When Cu$_2$GaI$_5$ (C2) is calculated with HSE06+D3, the theoretical min. direct gap is 2.50 eV, the theoretical density is 5.49 g/cm^3 and the energy above the convex hull of competing phases is 36 meV/atom.